{"compound": "CoPt4Ni3", "space_group": "No. 139", "system": "under 3 GPa", "method": "PBEsol", "atomic volume [Å^3/atom]": 12.7}
{"compound": "AgNa2Cl3", "space_group": "No. 164", "method": "r2SCAN", "remark": "without LO-TO splitting", "highest optical phonon frequency at Γ [cm⁻¹]": 242}
{"compound": "Bi2CN2O2", "space_group": "No. 164", "system": "(10-10) plane strained biaxially by -2.4%", "method": "r2SCAN", "atomic volume [Å^3/atom]": 15.3}
{"compound": "WMo3Se8", "space_group": "No. 187", "system": "ε_biax = -3% in the (0001) plane, all other strains zero", "method": "LDA", "hole effective mass mh* harmonically averaged over directions [m0]": 0.644}